LuAgOSe [I41md] | PBEsol | computed band-gap energy: 0.60 eV
LaLuAl2O6 [Pmma], -1.2% biaxial strain in the (010) plane | SevenNet-0 (machine-learned potential) | E(ε) − E(0): 3.851 meV atom⁻¹ | ⟨σ∥⟩ (tension positive): -4.899 GPa
VTaSi2 [Pmm2] | PBEsol | E_form: -0.38 eV atom⁻¹
Li2AgF3 [P63/mcm] | PET-MAD-S 1.6 (machine-learned potential) | arithmetic mean of the Voigt and Reuss shear moduli: 17.94 GPa | isotropic Young's modulus in the Voigt–Reuss–Hill (VRH) scheme: 49.28 GPa | energy relative to the P-3m1 phase: 68.37 meV atom⁻¹ | ν_VRH: 0.374
Si2As2O [Cmc21], -2.25% biaxial strain in the (100) plane | PET-OMat-S (machine-learned potential) | E(ε) − E(0): 3.124 meV atom⁻¹ | ⟨σ∥⟩ (tension positive): -1.214 GPa
Na2LiSbO4 [P-6m2] | PBE | cell volume per atom: 13.6 Å3/atom
TiV2NbO8 [Pm] | HSE06 | highest spin moment of any atom: 1.649 μB
chalcopyrite AGS | PBEsol (remark: doubtful) | static relative permittivity: 10.2; vs measured: static permittivity = 8.37 (chalcopyrite)
WP2 [C2/m], -2.25% uniaxial strain along [100] | PBEsol | N(E) within ~0.2 eV of EF: 0.259 states/eV per atom | E(ε) − E(0): 9.731 meV atom⁻¹ | uniaxial tensile stress (negative in compression): -9.652 GPa
CdSnO2 [P4mm] | PBE0@PBE | computed band-gap energy: 2.10 eV
TiGeO4 [Cmmm], -0.5% biaxial strain in the (010) plane | PET-OMAD-S (machine-learned potential) | E(ε) − E(0): 1.055 meV atom⁻¹ | ⟨σ∥⟩ (tension positive): -3.357 GPa
W3MoSe6Te2 [Pmm2] | PBE0 | computed direct gap Eg,dir: 2.118 eV